Computed values

Crystal, Space group, lab value, Method, Remark, Formation energy [eV/atom]
Na2La2Se3S, Cm, -, r2SCAN, -, -2.05
FeSi2, I4/mcm, FeSi2 (Cmce): formation enthalpy -18.6 kcal/mol (298 K), OFR2, not the ground state, -0.21